Calculated properties

With DFT (PBEsol), we obtain for LaGaAs (I-4m2) (-1% biaxial strain in the (100) plane) a DOS within ~0.2 eV of EF of 0.313 states/eV per atom, a ΔE vs. the undeformed cell of 1.256 meV atom⁻¹ and a mean biaxial stress (tension positive) of -0.871 GPa.